Simulation summary

Task: estimate the BEEF-vdW result for tetragonal Nb10MoWSn4 (space group I-42m) (remark: doubtful: it includes the strain energy of another functional's geometry).
Answer: energy of mixing from Nb5MoSn2 and Nb5WSn2 in the P-4m2 structure -0.192 meV/atom